PET-OMat-S (machine-learned potential) run on Mo5Nb3CN7 (Pm), neutral C antisite on the N site (CN) (site 3 of 7), 32-atom supercell, referenced to the pure elements finished: energy of formation = 0.82 eV
DFT (LDA) run on SnTiS4 (P-3m1), neutral Ti antisite on the Sn site (TiSn), 36-atom supercell, referenced to the pure elements (remark: doubtful: it includes the strain energy of another functional's geometry) finished: energy of formation = -2.09 eV
DFT (r2SCAN) run on ordered HgS0.75Se0.25 (P3m1), neutral Hg self-interstitial (Hg_i), 48-atom supercell, referenced to the pure elements (remark: doubtful: it includes the strain energy of another functional's geometry) finished: energy of formation = 1.75 eV
DFT-PBEsol run on Hf2Pt2S3Se5 (P3m1), neutral O interstitial, 48-atom cell, from the pure elements (remark: doubtful: it includes the strain energy of another functional's geometry) finished: energy of formation = -1.71 eV
r2SCAN+rVV10 run on MoW2Ta (Fm-3m), neutral vacant W site (VW), 32-atom supercell, referenced to the pure elements (remark: doubtful: it includes the strain energy of another functional's geometry) finished: energy of formation = 3.82 eV
SevenNet-0 (machine-learned potential) run on Al4CuRu3 (Pmmm), neutral vacant Ru site (VRu) (14-fold site), 32-atom supercell, referenced to the pure elements finished: energy of formation = 1.30 eV
r2SCAN+D3(BJ) run on CdSnAs2 (cadmium tin diarsenide) (P-4m2), neutral vacant Cd site (VCd), 32-atom supercell, referenced to the pure elements (remark: doubtful) finished: energy of formation = 1.95 eV
r2SCAN+rVV10 run on BaO6Br2 (C2/c), neutral vacant O site (VO) (site 2 of 3), 36-atom supercell, referenced to the pure elements (remark: doubtful: it relaxed to a cell whose proportions differ from the given one's by over 8%) finished: energy of formation = 0.98 eV